DFT results

* lithium copper platinum oxide LiCuPt6O8 [Pmm2], no spin: r2SCAN density 12.38 g/cm³, cohesive energy 4.56 eV/atom, states at Fermi level 0.232 per eV per atom
* potassium manganese scandium fluoride KMnScF6 [P4/nmm]: r2SCAN+U density 2.99 g/cm³, energy above competing phases 3 meV/atom